Simulation summary

Q: What does DFT-r2SCAN give for Zr3NiPd3As4 in Pm?
A: The N(E_F) is 0.11 per eV per atom.

Q: What does DFT-r2SCAN give for Li₃Ag₄Zn₂ in P-3m1, #164?
A: The N(E_F) is 0.30 per eV per atom.

Q: What does DFT-r2SCAN give for SrMgZn₂ in P6₃/mmc, #194?
A: The N(E_F) is 0.49 per eV per atom.

Q: What does DFT-r2SCAN give for Hf₇AuC₅ in Cmcm, #63?
A: The N(E_F) is 0.26 per eV per atom.

Task: estimate the DFT-r2SCAN result for CePdSb₂ in P4/nmm, #129.
Answer: N(E_F) 0.76 per eV per atom

Q: What does DFT-r2SCAN give for RhPt₂Zn₆ in C2/m, #12?
A: The N(E_F) is 0.23 per eV per atom.

Q: What does DFT-r2SCAN give for Ni₂Rh₃Pt₄ in C2/m, #12?
A: The N(E_F) is 1.16 per eV per atom.

Task: estimate the DFT-r2SCAN result for BaLa2Cu6 in P6/mmm.
Answer: N(E_F) 0.57 per eV per atom

Q: What does DFT-r2SCAN give for Zr₁₂TaIn₃ in P4/mmm, #123?
A: The N(E_F) is 0.90 per eV per atom.

Q: What does DFT-r2SCAN give for YbPdSn in Pnma?
A: The N(E_F) is 0.91 per eV per atom.

Task: estimate the DFT-r2SCAN result for Y₃Ni₃Cu in Cmcm, #63.
Answer: N(E_F) 0.62 per eV per atom

Q: What does DFT-r2SCAN give for MnFeCo₂ in P4/mmm, #123?
A: The N(E_F) is 0.32 per eV per atom.

Task: estimate the DFT-r2SCAN result for Ni₂Ir in Immm, #71.
Answer: N(E_F) 0.84 per eV per atom

Q: What does DFT-r2SCAN give for Y₃NiGa₃Ge₂ in P-62m, #189?
A: The N(E_F) is 0.44 per eV per atom.

Q: What does DFT-r2SCAN give for BaMgAg₄In₂ in R-3m, #166?
A: The N(E_F) is 0.46 per eV per atom.

Task: estimate the r²SCAN+rVV10 result for Sr₂NiRhGe₂ in Ibam, #72.
Answer: N(E_F) 0.47 per eV per atom